First-principles data

## rhombohedral BaSb$_{2}$B$_{2}$O$_{7}$ (R32, #155)
MACE-MPA-0+D3(BJ) (machine-learned potential) results
G$_{VRH}$: 31.01 GPa
E$_{Hill}$: 82.27 GPa
elastic stiffness constant C$_{11}$: 144.1 GPa
elastic stiffness constant C$_{12}$: 69.66 GPa
elastic stiffness constant C$_{13}$: 49.76 GPa
elastic stiffness constant C$_{33}$: 102.5 GPa

## orthorhombic SrInSn$_{4}$ (Immm, #71), neutral indium monovacancy, 24-atom supercell, referenced to the pure elements
PET-OMAD-S (machine-learned potential) results
formation energy E$_{f}$: 0.28 eV